Y2Au3Zn (space group R-3m) was studied in r²SCAN, where its density equals 11.37 g/cm³, its mean distance to the nearest neighbour equals 2.850 Å, its lattice constant a equals 5.708 Å, its lattice constant c equals 12.95 Å and its mean distance from the Au site to its 12 nearest neighbours equals 3.026 Å.